Calculated properties

Formula; Case; Theory; Result
the product complex of the gas-phase ligand exchange Rh(C2H4)2(acac) + SiH3N(CH3)2 → Rh(N(CH3)2)(C2H4)2 + SiH3OC(CH3)(CHC(CH3)(O)); "singlet; acac: acetylacetonate"; ωB97X-D3(BJ); "distance between the Rh and O atoms whose bond is broken in the reaction 2.84 angstrom; Mayer bond order for the rhodium–oxygen bond that undergoes cleavage in the reaction 0.00; distance between the Si and N atoms whose bond is broken in the reaction 1.88 angstrom; Mayer bond order for the silicon–nitrogen bond that undergoes cleavage in the reaction 0.79; r(Rh–N) for the bond made in the reaction 2.12 angstrom; Mayer bond order of the new Rh–N bond made by the reaction 0.34"
intermediate of the gas-phase ligand exchange Rh(acac)(cod) + SiCl4 → Rh(cod)Cl + SiCl3OC(CH3)(CHC(CH3)(O)); "singlet, with both the old and the new bonds; acac: acetylacetonate, cod: 1,5-cyclooctadiene"; ωB97X-D3(BJ); "distance between the Rh and O atoms whose bond is broken in the reaction 2.13 angstrom; Mayer bond order for the rhodium–oxygen bond that undergoes cleavage in the reaction 0.27; distance between the Si and Cl atoms whose bond is broken in the reaction 2.42 angstrom; Mayer bond order for the silicon–chlorine bond that undergoes cleavage in the reaction 0.60; r(Rh–Cl) for the bond made in the reaction 2.41 angstrom; Mayer bond order of the new Rh–Cl bond made by the reaction 0.54"
intermediate of the gas-phase silylation Rh(acac)(cod) + SiH2Cl2 → Rh(SiHCl2)(cod) + Hacac; "singlet, whose only reacting bonds are the old Rh-O and the new Rh-Si; Hacac: acetylacetone (enol), acac: acetylacetonate, cod: 1,5-cyclooctadiene"; ωB97X-D3(BJ); "distance between the Rh and O atoms whose bond is broken in the reaction 2.04 angstrom; Mayer bond order for the rhodium–oxygen bond that undergoes cleavage in the reaction 0.82; distance between the H and Si atoms whose bond is broken in the reaction 2.49 angstrom; Mayer bond order for the hydrogen–silicon bond that undergoes cleavage in the reaction 0.08; r(Rh–Si) for the bond made in the reaction 2.26 angstrom; Mayer bond order of the new Rh–Si bond made by the reaction 0.93"